Computed values

crystal	symmetry	case	measured	theory	result
tetragonal intermetallic TiRu₂Ni	No. 123	-	-	r2SCAN	lowest zone-centre optic mode frequency (negative when imaginary) 140.3 cm⁻¹
tetragonal ordered AlP₀.₈Sb₀.₂	No. 119	-	-	GFN1-xTB (tight binding)	average volume per atom 22.0 Å³/atom
monoclinic GaAlInP₂Sb	No. 8	-	-	PET-OMat-S (machine-learned potential)	longitudinal sound speed in the polycrystalline material 4.739 km s⁻¹; transverse acoustic velocity vT in polycrystalline form 2.655 km s⁻¹; θD from elastic constants 298.4 K
tetragonal intermetallic Ba₂CaAl	No. 99	-	-	PBEsol+D3(BJ)	electronic DOS in a window of about ±0.2 eV centered on the Fermi energy 1.165 states/eV per atom; Fermi-surface average of vF 2.957 10⁵ m/s
tetragonal CsNaPdH₂ (cesium sodium palladium hydride)	No. 107	-	-	RPA@r²SCAN	formation energy -0.23 eV per atom
tetragonal CaAgN (calcium silver nitride)	No. 131	-	-	PET-MAD-S 1.6 (machine-learned potential)	formation energy -0.37 eV per atom
B1 indium monoarsenide	-	ε_biax = -1% in the (001) plane	unstrained InAs (phase not stated): band gap 0.36 eV (typical value)	AM05	calculated energy gap 0.00 eV
orthorhombic W₂VCN₂	No. 38	-	-	PBEsol	bulk modulus K 382 GPa
orthorhombic BaSrCdAs₂ (barium strontium cadmium arsenide)	No. 36	ε_biax = -3% in the (001) plane	-	PBEsol	calculated energy gap 0.52 eV
rhombohedral Sr₂LaBiO₆ (strontium lanthanum bismuth oxide)	No. 148	-	-	PBEsol	elastic stiffness c13 61.98 GPa; elastic stiffness c33 145.8 GPa; elastic stiffness c44 45.75 GPa; Poisson's ratio (Hill) 0.301; longitudinal sound speed in the polycrystalline material 5.170 km s⁻¹; transverse acoustic velocity vT in polycrystalline form 2.756 km s⁻¹
tetragonal ordered Cd₀.₈Zn₀.₂S	No. 119	-	-	r2SCAN	theoretical density 4.648 g/cc; average nearest-neighbor distance 2.488 Å; unit-cell edge length a 4.069 Å; unit-cell parameter c 29.14 Å; avg. NN distance at the S site (4 neighbors) 2.504 Å
rhombohedral KRhF₆ (potassium rhodium fluoride)	No. 148	at 10 gigapascals	-	LDA	electronic DOS in a window of about ±0.2 eV centered on the Fermi energy 0.661 states/eV per atom; degree of spin polarisation around EF -96.31 %; maximum site-projected spin moment 1.077 μB
rhombohedral CdLa₂VO₆ (cadmium lanthanum vanadium oxide)	No. 148	in the MgLa₂VO₆ lattice	-	PBEsol+U	net magnetization 0.10 μ_B/atom
γ′-trinickel aluminide	-	uniaxial strain ∥ [001]: +2%, transverse dimensions constant	-	PBEsol+DMFT	maximum long-time d-shell magnetic moment in the paramagnetic phase 0.159 μB; maximum instantaneous local moment of a d shell 1.004 μB; mass enhancement m*/m 1.688
trigonal KCs₂At₃	No. 164	-	-	PBEsol	bulk modulus K 10 GPa
Nb2Mn	I4/mcm	-	-	HSE06	electronic DOS in a window of about ±0.2 eV centered on the Fermi energy 0.746 states/eV per atom; degree of spin polarisation around EF -17.38 %; VRH shear modulus G 46.07 GPa; Hill-averaged Young's modulus 123.1 GPa; elastic stiffness c11 184.9 GPa; elastic stiffness c12 115.8 GPa